At the r²SCAN level, S at the Σ27 (115)[1-10] symmetric tilt grain boundary in fcc Cu (substituting for Cu 1.0 Å from the boundary plane, one solute atom per 1.00 nm²) (remark: this method missed its lab check) shows a segregation energy ΔE_seg from a bulk Cu substitutional site (negative if bound) of -0.34 eV.